First-principles data

SnLa2S5 [Pbam], calculated at 300 K | r²SCAN | κ_lat (a axis): 1.5 W/mK | LTC along the b-axis: 1.7 W/mK | lattice part of the thermal conductivity along c: 3.4 W/mK
ZnCuY2As2O2 [P-4m2], calculated at 600 K | r²SCAN | wavenumber below which vibrational modes carry 50% of the heat current: 92 cm^-1 | wavenumber below which vibrational modes carry 90% of the heat current: 463 cm^-1
Y2Cr2C3 [C2/m] | r²SCAN | Cr–C nearest-neighbor distance: 1.88 Å | Y–C nearest-neighbor distance: 2.47 Å
Ga5Lu3O12 garnet | r²SCAN | mean coefficient of linear thermal expansion at 100 K: 3.2 10⁻⁶/K | mean coefficient of linear thermal expansion at 200 K: 5.9 10⁻⁶/K | mean coefficient of linear thermal expansion at 300 K: 7.3 10⁻⁶/K | mean coefficient of linear thermal expansion at 400 K: 8.1 10⁻⁶/K | mean coefficient of linear thermal expansion at 500 K: 8.5 10⁻⁶/K | mean coefficient of linear thermal expansion at 700 K: 8.9 10⁻⁶/K
CaMg(PO4)F [C2/c], electrons | r2SCAN + spin-orbit coupling | Seebeck coefficient S at T = 300 K and doping concentration 1e+18 cm⁻³: -407 μV/K | Seebeck coefficient S at T = 300 K and doping concentration 1e+19 cm⁻³: -216 μV/K | Seebeck coefficient S at T = 300 K and doping concentration 1e+20 cm⁻³: -70 μV/K
CrB-type ZrSi | r2SCAN + spin-orbit coupling (remark: The undoped crystal's own electrons and holes change the coefficient by 10 μV/K or more up to 10²¹ per cm³ at 300 K, up to 10²¹ at 600 K and up to 10²¹ at 900 K, and the second set's often at heavier doping and lower temperature too. Those values, of which some even have their sign reversed, hang on the overlap, and on giving electrons and holes the same relaxation time. HSE06 gives these bands no gap) | intrinsic a-axis thermopower at 300 K: -7 μV/K | intrinsic a-axis thermopower at 600 K: -15 μV/K | intrinsic a-axis thermopower at 900 K: -23 μV/K | Seebeck coefficient along b at zero doping and T = 300 K: -19 μV/K | Seebeck coefficient along b at zero doping and T = 600 K: -36 μV/K | Seebeck coefficient along b at zero doping and T = 900 K: -48 μV/K
Al2CTe [I-42d] | r2SCAN + spin-orbit coupling (remark: The undoped crystal's own electrons and holes change the coefficient by 10 μV/K or more up to 10¹⁸ per cm³ at 900 K, and the second set's often at heavier doping and lower temperature too. Those values hang on the gap, and on giving electrons and holes the same relaxation time. r2SCAN usually makes a gap too narrow. HSE06 gives these bands a gap of 1.26 eV) | intrinsic carrier density at 600 K: 3.6e+15 cm^-3 | intrinsic carrier density at 900 K: 1.8e+17 cm^-3
Co2ZnTe4 [Fd-3m], calculated at 600 K | r²SCAN | wavenumber below which vibrational modes carry 50% of the heat current: 41 cm^-1 | wavenumber below which vibrational modes carry 90% of the heat current: 96 cm^-1